{"compound": "MgMn2As2", "space_group": "P-3m1", "method": "r²SCAN", "crystallographic density D_x [g/cc]": 4.85, "E_coh [eV per atom]": 3.34}
{"compound": "triclinic Li₂Ca₂Ge₅O₁₃", "space_group": "P1̄", "method": "r²SCAN", "crystallographic density D_x [g/cc]": 3.78, "ΔE vs. competing phases [meV/atom]": 44, "E_coh [eV per atom]": 5.09}